KSc2F7 (Cmmm, no. 65) by HSE => calculated E_gap 8.34 eV
La2Rh5InSi2 (P4/mbm, no. 127) by r²SCAN => N(EF) 0.26 per eV per atom
Nb4Mo3Mn (P4/mmm, no. 123) by r²SCAN => bulk modulus B 186 GPa
Li4PtGaO6 (C2) by r²SCAN => normalized volume derivative of the magnetic moment, (V/M)(dM/dV) 0.02, bulk modulus −V(∂P/∂V) 112 GPa
PtBi2 (P31m) by r²SCAN+rVV10 => bulk modulus B 55 GPa
C5H5AuClOP (Fdd2, no. 43) by r²SCAN+rVV10 => ΔHf -0.19 eV atom⁻¹
C2H6NiO6 (P2_1/c, no. 14) by HSE => calculated direct band gap 6.03 eV
Pd5BiSb (P4/mmm) by HSE => calculated E_gap 0.00 eV
K2ThF6 (Immm, no. 71) by r²SCAN => energy offset between the first and second valence bands 0.00 eV
YCuAl (P-62m) by r²SCAN => stiffness matrix element C11 139 GPa, stiffness matrix element C12 54.4 GPa, stiffness matrix element C13 69.0 GPa, stiffness matrix element C33 128 GPa, stiffness matrix element C44 66.6 GPa
PdAuF6 (P-1, no. 2) by r²SCAN => Pd 4d electron count per atom (filled states) 7.6, Pd 4d-band center vs. VBM (occupied states) -3.94 eV, Au 5d electron count per atom (filled states) 9.0, Au 5d-band center vs. VBM (occupied states) -2.35 eV, F 2p electron count per atom (filled states) 5.5, F 2p-band center vs. VBM (occupied states) -3.83 eV
TiTa2Pd (P4mm) by r²SCAN => Pd NQCC (absolute value) 144 MHz, max. NQR freq. (Pd) 43.1 MHz
Mn3Au5 (P4/mmm) by r²SCAN => average QTAIM charge of Mn 1.02 e, average QTAIM charge of Au -0.61 e
HfCrFeAl (F-43m, no. 216) by r²SCAN => absolute value of the spin moment μS at the Cr site (SOC included) 3.16 μ_B, absolute value of the spin moment μS at the Fe site (SOC included) 0.43 μ_B, total spin magnetic moment with spin-orbit coupling 2.99 μB per formula unit
CsTl2UBr6 (P2_1/c, no. 14) by r²SCAN+U => U 5f electron count per atom (filled states) 3.2, U 5f-band center vs. VBM (occupied states) -0.09 eV, Br 4p electron count per atom (filled states) 5.4, Br 4p-band center vs. VBM (occupied states) -3.27 eV
VCrMn (P4mm) by r²SCAN (remark: metallic, and in good metals electrons carry most of the heat) => B/G ratio 1.14, compressional wave velocity 5.71 km s⁻¹, sound velocity vT (shear mode) 3.63 km s⁻¹, average sound velocity 3.99 km s⁻¹, Debye temperature θD 503 K, glass limit of κ_lat 1.3 W m⁻¹ K⁻¹